Computed values

orthorhombic In2AlN3 (Cmc21), neutral aluminum vacancy (V_Al), 24-atom host supercell, chemical potentials taken from the elemental phases by GGA-PBE => defect formation enthalpy ΔHf 8.62 eV
monoclinic ordered In0.5Al0.5P0.5As0.5 (Pm), neutral indium antisite on the arsenic site (In_As) (site 2 of 3), 24-atom host supercell, chemical potentials taken from the elemental phases by GGA-PBE => defect formation enthalpy ΔHf 2.67 eV
trigonal YPtIn (P31m), neutral platinum vacancy (V_Pt) (next to 6 In and 3 Y), 27-atom host supercell, chemical potentials taken from the elemental phases by GGA-PBEsol => defect formation enthalpy ΔHf 1.80 eV
triclinic Ga6AlAs6Sb (P1), neutral aluminum antisite on the gallium site (Al_Ga) (site 1 of 6), 28-atom host supercell, chemical potentials taken from the elemental phases by RPBE (remark: doubtful: it includes the strain energy of another functional's geometry) => defect formation enthalpy ΔHf -0.23 eV
hexagonal NbMoSe4 (P-6m2), neutral molybdenum vacancy (V_Mo), 24-atom host supercell, chemical potentials taken from the elemental phases by SCAN (remark: doubtful: it includes the strain energy of another functional's geometry) => defect formation enthalpy ΔHf 5.07 eV
chalcopyrite AgGaS2 (I-42d), neutral silver antisite on the gallium site (Ag_Ga), 32-atom host supercell, chemical potentials taken from the elemental phases by SCAN (remark: doubtful: it includes the strain energy of another functional's geometry) => defect formation enthalpy ΔHf 3.12 eV
W, neutral tungsten vacancy (V_W), 32-atom host supercell, chemical potentials taken from the elemental phases by GGA-PBE => defect formation enthalpy ΔHf 3.38 eV; vs measured: W (Im-3m): vacancy formation energy = 4 eV (positron annihilation)
monoclinic Cd4MnS5 (Cm), neutral cadmium vacancy (V_Cd) (site 4 of 4), 30-atom host supercell, chemical potentials taken from the elemental phases by GGA-PBEsol => defect formation enthalpy ΔHf 2.94 eV